{"formula": "LiO₆RbTa₂", "sg": "Amm2", "case": "-2% biaxial strain parallel to (001)", "xc": "DFT-PBE", "conduction-band effective mass [m₀]": 0.51}
{"formula": "NbFeSb (niobium iron antimonide)", "sg": "F4̄3m", "xc": "LDA (VWN)", "conduction-band effective mass [m₀]": 0.31}
{"formula": "GaAl2AsSb2", "sg": "Imm2", "xc": "PW91", "remark": "doubtful", "conduction-band effective mass [m₀]": 0.06}
{"formula": "ZrCl₄ (zirconium chloride)", "sg": "P2/c", "case": "applied [001]–[010] shear of +1.2%", "xc": "PBE+D3(BJ)", "remark": "doubtful", "conduction-band effective mass [m₀]": 3.06}